TaW2ReSe8 (space group Pmm2), +1.6% uniaxial strain along [001] / PBE / electronic density of states near the Fermi level (within about 0.4 eV): 0.366 states/eV per atom / maximum spin magnetic moment on a single atom: 0.000 μB
orthorhombic WMoN2 (space group No. 51) / PBE (remark: doubtful: the cells may differ in a second way, such as a distortion that only some of them made, so their differences needn't come from the stated change) / electronic density of states near the Fermi level (within about 0.4 eV): 0.440 states/eV per atom
monoclinic CrTiCN (space group No. 6) / PBEsol (remark: doubtful: two programs disagree under PBEsol) / electronic density of states near the Fermi level (within about 0.4 eV): 0.362 states/eV per atom
Hf4GaN3 (space group P63/mmc) / PBEsol / electronic density of states near the Fermi level (within about 0.4 eV): 0.228 states/eV per atom
CdSn5Se6 (space group Cmm2), -0.5% uniaxial strain along [010] / rVV10 / electronic density of states near the Fermi level (within about 0.4 eV): 0.179 states/eV per atom / E_strained − E_unstrained: 0.118 meV/atom / axial stress under uniaxial loading (tensile positive): -0.231 GPa
orthorhombic NbW3Si8 (space group No. 65), -1% [010] uniaxial strain / PBEsol / electronic density of states near the Fermi level (within about 0.4 eV): 0.233 states/eV per atom / E_strained − E_unstrained: 2.109 meV/atom / axial stress under uniaxial loading (tensile positive): -4.856 GPa
trigonal NbWMo2S8 (space group No. 156), -0.75% [1-100] uniaxial strain / GFN1-xTB (tight binding) / electronic density of states near the Fermi level (within about 0.4 eV): 0.235 states/eV per atom / E_strained − E_unstrained: 0.397 meV/atom / axial stress under uniaxial loading (tensile positive): -1.080 GPa
orthorhombic Hf2ZrNbO8 (space group No. 38) / PBE (remark: doubtful) / electronic density of states near the Fermi level (within about 0.4 eV): 0.306 states/eV per atom
monoclinic Ga2NAs (space group No. 8) / PBEsol / electronic density of states near the Fermi level (within about 0.4 eV): 0.087 states/eV per atom
tetragonal ZrNbCN (space group No. 99), -3% [001] uniaxial strain / r2SCAN / electronic density of states near the Fermi level (within about 0.4 eV): 0.357 states/eV per atom / E_strained − E_unstrained: 21.43 meV/atom / axial stress under uniaxial loading (tensile positive): -20.76 GPa
Co3Pd (space group Imm2), spins ferromagnetic / LDA / electronic density of states near the Fermi level (within about 0.4 eV): 0.999 states/eV per atom / spin polarization around the Fermi energy: -61.84 % / maximum spin magnetic moment on a single atom: 1.731 μB
trigonal Ga2AlN2P (space group No. 156) / r2SCAN / electronic density of states near the Fermi level (within about 0.4 eV): 0.049 states/eV per atom
orthorhombic HfZr2TiN4 (space group No. 69) / optB88-vdW / electronic density of states near the Fermi level (within about 0.4 eV): 0.367 states/eV per atom
monoclinic Pt2Ni2GeSi (space group No. 8) / r2SCAN+rVV10 / electronic density of states near the Fermi level (within about 0.4 eV): 0.324 states/eV per atom
SbBN2 (space group Cmm2) / LDA / electronic density of states near the Fermi level (within about 0.4 eV): 0.355 states/eV per atom
HfNb7C2N6 (space group Pmm2) / revTPSS / electronic density of states near the Fermi level (within about 0.4 eV): 0.438 states/eV per atom